[GGA-PBEsol] Al2CS (P-4m2, No. 115): minimum optical phonon frequency ω_min at the Γ point (imaginary modes negative) = 219.5 cm^-1, orientationally averaged electronic relative permittivity ε_r,∞ = 7.019, direction-averaged lattice contribution to the thermal conductivity at 300 K = 77.71 W/m-K, lattice contribution to the thermal conductivity normal to the c axis at 300 K = 88.22 W/m-K, lattice thermal conductivity in the c direction at 300 K = 56.71 W/m-K, isotopically pure lattice thermal conductivity κ_pure at 300 K, averaged over x, y and z = 79.39 W/m-K
[GGA-PBEsol] HgMg3STe3 (P3m1): minimum optical phonon frequency ω_min at the Γ point (imaginary modes negative) = 20.94 cm^-1
[PET-OMat-S (machine-learned potential)] intermetallic HfWIn4 (F-43m, No. 216): minimum optical phonon frequency ω_min at the Γ point (imaginary modes negative) = -72.58 cm^-1
[MACE-MPA-0 (machine-learned potential)] strontium gold antimonide (SrAuSb) (P-6m2, No. 187), +1.6% [11-20] uniaxial strain, lateral dimensions fixed: minimum optical phonon frequency ω_min at the Γ point (imaginary modes negative) = 29.10 cm^-1
[GGA-PBEsol] intermetallic TaTi2Ru3 (P4/mmm, No. 123): minimum optical phonon frequency ω_min at the Γ point (imaginary modes negative) = 94.69 cm^-1
[r2SCAN meta-GGA] high-pressure delta-O5V2, under +3% shear between [001] and [010]: minimum optical phonon frequency ω_min at the Γ point (imaginary modes negative) = 110.8 cm^-1, orientationally averaged electronic relative permittivity ε_r,∞ = 7.882, mean long-wavelength refractive index = 2.808; vs observed: unstrained O5V2 (Pmmn): electronic permittivity = 4, refractive index = 2.42
[r2SCAN meta-GGA] zirconium palladium silicide (ZrPd3Si2) (P6/mmm, No. 191): minimum optical phonon frequency ω_min at the Γ point (imaginary modes negative) = -44.71 cm^-1
[r2SCAN meta-GGA] barium lutetium silver oxide (Ba2LuAgO4) (P4/mmm, No. 123) (remark: doubtful: two programs disagree under PBEsol): minimum optical phonon frequency ω_min at the Γ point (imaginary modes negative) = 42.54 cm^-1